We ran HSE06 on r2SCAN geometries on a Zn atom (bonded to 4 O; 3.38 Å from the defect) at an O vacancy (charge +2; the missing O was bonded to 2 Ga and 1 Zn; nearest metals Ga at 2.1 Å, Zn at 2.6 Å, Zn at 3.0 Å, Ga at 3.3 Å and Zn at 3.4 Å) in amorphous Ga-Zn oxide (Ga:Zn = 1:5) (remark: such values missed their lab check; a learned potential made the glass) and found that its C_Q (e²qQ/h) of ⁶⁷Zn is 23.5 MHz.